{"formula": "Li2MoSe4", "sg": "Fd-3m", "xc": "DFT (r2SCAN)", "harmonic average of the effective mass of holes over crystal directions [m_e]": 0.450}
{"formula": "AsTaO4", "sg": "P-4m2", "xc": "DFT-PBEsol", "remark": "doubtful", "harmonic average of the effective mass of holes over crystal directions [m_e]": 0.832}
{"formula": "InAl5P6", "sg": "C222", "xc": "DFT (LDA)", "harmonic average of the effective mass of holes over crystal directions [m_e]": 0.349}
{"formula": "zinc aluminate spinel", "sg": "Fd-3m", "case": "+1% [110] uniaxial strain, lateral dimensions fixed", "xc": "DFT-PBEsol", "remark": "doubtful", "harmonic average of the effective mass of holes over crystal directions [m_e]": 0.943}
{"formula": "C22H14N2O2S", "sg": "C2/c", "case": "+0.8% (100) biaxial strain", "xc": "rVV10", "remark": "doubtful", "harmonic average of the effective mass of holes over crystal directions [m_e]": 6.521}
{"formula": "LiNbO3-type lithium tantalate", "case": "shear strain of +1.12% between the [0001] and [11-20] directions", "xc": "LAK", "remark": "doubtful", "harmonic average of the effective mass of holes over crystal directions [m_e]": 2.403}
{"formula": "B8 magnesium telluride", "case": "+0.5% uniaxial deformation along [1-100]", "xc": "HLE17", "harmonic average of the effective mass of holes over crystal directions [m_e]": 0.389}
{"formula": "C7H4Cl2O", "sg": "P2_1", "case": "-3% (001) biaxial strain", "xc": "HISS", "remark": "doubtful", "harmonic average of the effective mass of holes over crystal directions [m_e]": 2.360}
{"formula": "HgPbS2", "sg": "P-4m2", "xc": "vdW-DF-cx", "remark": "doubtful", "harmonic average of the effective mass of holes over crystal directions [m_e]": 1.001}
{"formula": "AuBi3O6", "sg": "P2/m", "xc": "PBEsol+U", "remark": "doubtful", "harmonic average of the effective mass of holes over crystal directions [m_e]": 1.637}
{"formula": "Sr2TeSeV4O16", "sg": "C2/m", "xc": "DFT (r2SCAN)", "remark": "doubtful", "harmonic average of the effective mass of holes over crystal directions [m_e]": 2.510}
{"formula": "La4Ti3O12", "sg": "R-3", "case": "shear strain of +3.6% between the [11-20] and [1-100] directions", "xc": "DFT-PBEsol", "harmonic average of the effective mass of holes over crystal directions [m_e]": 1.213, "strain energy per atom [meV atom⁻¹]": 4.457, "shear stress [GPa]": 3.293}
{"formula": "ScO2", "sg": "C2/m", "xc": "hybrid DFT (HSE06)", "remark": "doubtful", "harmonic average of the effective mass of holes over crystal directions [m_e]": 2.383}
{"formula": "C10H4N2S2", "sg": "P-1", "xc": "r²SCAN+D3(BJ)", "harmonic average of the effective mass of holes over crystal directions [m_e]": 1.804}
{"formula": "CaBiSe2Br", "sg": "C2/m", "case": "-0.75% (001) biaxial strain", "xc": "DFT-PBEsol", "harmonic average of the effective mass of holes over crystal directions [m_e]": 1.693, "strain energy per atom [meV atom⁻¹]": 0.741, "mean biaxial stress (tension positive) [GPa]": -0.498}
{"formula": "ordered Mg1.5Zn0.5PbS2Se", "sg": "P1", "xc": "DFT (r2SCAN)", "harmonic average of the effective mass of holes over crystal directions [m_e]": 1.410}
{"formula": "BaAg2C2O6", "sg": "P-3", "case": "same cell size and shape as PbAg2C2O6", "xc": "r²SCAN+rVV10", "remark": "doubtful", "harmonic average of the effective mass of holes over crystal directions [m_e]": 2.694}
{"formula": "C3H3IN2O3", "sg": "P2_1/m", "xc": "HSE12+SOC", "remark": "doubtful", "harmonic average of the effective mass of holes over crystal directions [m_e]": 2.016}
{"formula": "ordered In0.5Ga0.5P0.5As0.5", "sg": "Pmm2", "xc": "DFT (r2SCAN)", "harmonic average of the effective mass of holes over crystal directions [m_e]": 0.136}
{"formula": "ordered Rb1.5Na0.5S", "sg": "P-4m2", "xc": "DFT (r2SCAN)", "harmonic average of the effective mass of holes over crystal directions [m_e]": 2.659}
{"formula": "C4H5BrClN3", "sg": "P-1", "case": "at a pressure of 1 GPa", "xc": "DFT (LDA)", "remark": "doubtful", "harmonic average of the effective mass of holes over crystal directions [m_e]": 1.413}
{"formula": "Sr2PbO4", "sg": "P21/c", "xc": "DFT (r2SCAN)", "remark": "doubtful: two programs disagree under PBEsol", "harmonic average of the effective mass of holes over crystal directions [m_e]": 2.237}
{"formula": "ZnCdGe2P2As2", "sg": "C2", "xc": "DFT-PBEsol", "harmonic average of the effective mass of holes over crystal directions [m_e]": 0.110}
{"formula": "mercury tungstate", "sg": "I4_1/a", "xc": "WC", "harmonic average of the effective mass of holes over crystal directions [m_e]": 2.311}